crystal; functional; remark; thermochemical threshold Eth(0 K) [eV]
gas-phase ion-pair formation e⁻ + GaH(OMe) → Ga(OMe)⁺ + H⁻ + e⁻; CCSD(T)//ωB97X-D3(BJ); not checked against measurements; 9.42
gas-phase dipolar dissociation e⁻ + Si(SiH3)Cl3 → SiCl3⁻ + SiH3⁺ + e⁻; ωB97M-V//ωB97X-D3(BJ); not checked against measurements; 8.30